DFT results

[r²SCAN] La5Sn3 (P63/mcm), Ga substituting for Sn, 8.33% Ga: N(E) within ~0.4 eV of EF = 0.902 states/eV per atom
[rev-vdW-DF2] CuAlSe₂ (#38), 2D slab, 2 layers: N(E) within ~0.2 eV of EF = 0.198 states/eV per atom